Simulation summary

Calculations on a sheet of tetragonal SnBaF₄ (1 layer) with HSE06@PBE yield an E_vac − E_CBM of 1.21 eV. With DFT-LDA, we obtain for Mg₃NP(100) surface (space group Pnma) (11.8 Å film) an E_vac − E_CBM of 2.01 eV. With PBEsol+D3, we obtain for AlInPAs(11-20) surface (space group R3m) (6.2 Å film) an E_vac − E_CBM of 4.70 eV. With r2SCAN meta-GGA, we obtain for the (001) surface of niningerite (MgS) (7.8 Å film) an E_vac − E_CBM of 2.38 eV. With RPBE, we obtain for a (110) film of AlScN₂ (about 8 Å thick ({100} on the underlying cubic axes), with Lu for the outermost Sc) an E_vac − E_CBM of 1.68 eV. Calculations on the (110) surface of PdPtS2 (space group Pmm2) (9.0 Å film) with DFT (PBE) yield an E_vac − E_CBM of 5.20 eV. Calculations on LuYO₃(11-20) surface (space group P3m1) (3.6 Å film) with DFT (PBE) yield an E_vac − E_CBM of 2.01 eV. Calculations on Ga₃PAsSb(11-20) surface (space group P3m1) (8.1 Å film) with DFT (PBE) yield an E_vac − E_CBM of 3.99 eV. Calculations on the (100) surface of ZrTiO4 (space group Pmma) (3.9 Å film) with r2SCAN+rVV10 yield an E_vac − E_CBM of 4.09 eV. Calculations on a (101) film of Bi2O2Te (about 8 Å thick (on the ordered crystal's own axes)) with PBEsol+D3(BJ) yield an E_vac − E_CBM of 3.19 eV. With DFT (PBEsol), we obtain for CuPt-type GaInAs₂(11-20) surface (6.3 Å film) an E_vac − E_CBM of 4.61 eV. Calculations on PbMgS₂(010) surface (space group Pmmn) (11.4 Å film) with DFT (PBE) yield an E_vac − E_CBM of 3.07 eV. With HSE06 hybrid DFT, we obtain for GeSi₂N₄(010) surface (space group P2₁/m) (7.4 Å film) an E_vac − E_CBM of 4.35 eV. With DFT (PBEsol), we obtain for AlGaSb₂(11-20) surface (space group P3m1) (4.4 Å film) an E_vac − E_CBM of 3.84 eV. With PBE0, we obtain for B1 ScN(001) surface (15.8 Å film) an E_vac − E_CBM of 2.82 eV. Calculations on a sheet of InS (space group R3m) (1 layer) with PBE+D3(BJ) yield an E_vac − E_CBM of 4.54 eV. With DFT (PBEsol), we obtain for the (100) surface of TiWO5 (space group Pmn21) (5.7 Å film) an E_vac − E_CBM of 5.40 eV. Calculations on the (001) surface of anhydrite II (CaSO₄) (10.5 Å film) with r2SCAN+D3(BJ) yield an E_vac − E_CBM of 1.12 eV. Calculations on the (010) surface of In3P2Sb (space group Imm2) (12.9 Å film) with PBEsol+D3(BJ) yield an E_vac − E_CBM of 3.89 eV. With revTPSS, we obtain for ferroelectric NbLiO₃(11-20) surface (10.3 Å film) an E_vac − E_CBM of 3.74 eV. Experimentally, NbLiO3 (R3c) has an electron affinity of 1.5 eV. Calculations on a sheet of Sb₂S₃ (space group R-3m) (2 layers) with r2SCAN+rVV10 yield an E_vac − E_CBM of 5.09 eV. With HSE06 hybrid DFT, we obtain for the (11-20) surface of GaAl2Sb3 (space group P3m1) (10.9 Å film) an E_vac − E_CBM of 4.13 eV. Calculations on diamond cubic Si(001) surface (15.0 Å film, hydrogen-capped) with LAK yield an E_vac − E_CBM of 3.62 eV. Calculations on beta-NbNO(001) surface (10.3 Å film) with DFT (PBE) yield an E_vac − E_CBM of 5.17 eV. With BLYP, we obtain for the (11-20) surface of Y2Ni2BiSb (space group R3m) (9.1 Å film) an E_vac − E_CBM of 2.80 eV. Calculations on AlGa₂P₃(100) surface (space group I-4m2) (7.7 Å film) with HSE06@PBE yield an E_vac − E_CBM of 3.96 eV. With AM05, we obtain for SiSn(010) surface (space group Cm) (6.3 Å film, hydrogen-capped) an E_vac − E_CBM of 3.23 eV. With DFT (PBE), we obtain for neutral V_W in a sheet of WSSe (36-atom cell) (remark: doubtful) an E_vac − E_CBM of 5.39 eV. With PBE0@PBE, we obtain for Rh2O3(II)-type In₂O₃(010) surface (8.3 Å film) an E_vac − E_CBM of 5.63 eV. Experimentally, In2O3 (Ia-3) has an electron affinity of 4.45 eV. Calculations on Zn₂SrAs₂(11-20) surface (space group P-3m1) (4.3 Å film) with DFT (PBE) yield an E_vac − E_CBM of 2.89 eV. Calculations on cotunnite-type BaH₂(010) surface (4.1 Å film) with PBE0 yield an E_vac − E_CBM of 0.93 eV. With DFT (PBEsol), we obtain for the (11-20) surface of wurtzite InP (space group P63mc) (6.2 Å film) an E_vac − E_CBM of 4.31 eV. When InP (zinc blende, F-43m) is measured, the electron affinity is 4.38 eV (300 K).